Calculations on tin replacing aluminum (Sn$_\text{Al}$) in SrGaAlS$_4$ [P4/nbm, tetragonal] (substituted fraction x = 1/4) with PBEsol yield a total spin magnetic moment of the cell of 1 μB and a largest atomic spin magnetic moment of 0.176 μB. Calculations on In$_5$P$_3$As$_2$(100) surface [C2, monoclinic] (t$_{film}$ = 9.4 Å) with HSE06 (remark: doubtful: it includes the strain energy of another functional's geometry) yield a specific surface energy of 0.89 J m⁻². With PBEsol, we obtain for CoPtNi$_2$Al$_4$ [P4mm, tetragonal] a mean density of states in a window of roughly ±0.4 eV centred on E$_F$ of 0.454 states/eV per atom, a spin polarization ratio near the Fermi energy of 5.49 % and a largest atomic spin magnetic moment of 0.402 μB. With mBEEF, we obtain for Ba$_2$NiP [R3m, rhombohedral] a mean density of states in a window of roughly ±0.2 eV centred on E$_F$ of 0.641 states/eV per atom and an average electron speed at the Fermi level of 3.573 10⁵ m/s. Calculations on ScPtPdIn [F-43m, cubic] with HSE06 yield a calculated energy gap of 0.00 eV. Calculations on In4GaPAs4 [Cm] with LDA yield a calculated energy gap of 0.00 eV. With LDA, we obtain for NiSbAs [Pmn21] an atomic volume of 17.8 Å^3/atom. With HSE06, we obtain for Zr$_2$Ni$_2$InSb [I-42d, tetragonal] a density of 7.877 g/cm3, a mean NN distance of 2.623 Å, a unit-cell parameter a of 6.088 Å, a unit-cell parameter c of 12.20 Å and an average distance from Zr to its 4 nearest neighbors of 2.639 Å. Calculations on MgZrSn(001) surface [P4/nmm, tetragonal] (t$_{film}$ = 7.8 Å) with PBEsol yield a specific surface energy of 1.33 J m⁻². Calculations on the (110) surface of Sc5GaTe4 [I4/m] (12.9 Å film) with PBEsol yield a vacuum work function of 3.44 eV. Calculations on Mg2ZrRh [P4mm] with rMS-RPBEl yield a mean density of states in a window of roughly ±0.2 eV centred on E$_F$ of 0.747 states/eV per atom and an average electron speed at the Fermi level of 2.649 10⁵ m/s. Calculations on rubidium replacing barium (Rb$_\text{Ba}$) (site 2 of 2) in 9R-barium ruthenium trioxide (substituted fraction x = 1/6) with r2SCAN yield an energy of substitution of 3.20 eV. With r2SCAN, we obtain for iron replacing boron (Fe$_\text{B}$) in chalcopyrite CuBS$_2$ (substituted fraction x = 1/8) a total spin magnetic moment of the cell of 5 μB and a largest atomic spin magnetic moment of 3.457 μB. With WC, we obtain for Te substituting for S (next to 1 Sn and 2 Ti) in a sheet of Hf2Ti2SnS10 (1 in 30) an electron affinity χ of 5.70 eV. Calculations on Ba substituting for Rb in Rb2NiF5 [P4/mmm] (1 in 8) with HSE06 yield a calculated maximum gap around the Fermi energy of 2.197 eV, a calculated energy gap between occupied and unoccupied states of 0.000 eV, a total spin magnetic moment of the cell of 5 μB and a largest atomic spin magnetic moment of 1.199 μB. Calculations on CoNi$_5$(100) surface [Cmmm, orthorhombic] (t$_{film}$ = 10.4 Å) with HSE06 (remark: doubtful: the run may have ended in a false, metastable or unconverged electronic or spin state) yield a net spin moment of 1.05 μB per atom.